bare monoclinic HfO2(001), surface Hf atom (bonded to 6 O, and to S of the adsorbate; 1.0 Å below the adsorbate-free surface's top heavy atom) beside reacted EtSH (split into C2H5S (on Hf) and H (on O)), coverage 0.95 per nm² by PBEsol ΔSCF on r²SCAN+rVV10 geometries (remark: its lab check passed, but had no case like this; the surface is metastable, as it has a lower form; its calibration, in a metal, may not carry over; other products may be lower; less sure for a transition metal in a compound) → Hf 4f7/2 binding energy (referenced to the vacuum level of the adsorbate-free surface, calibrated to one measured line) 21.90 eV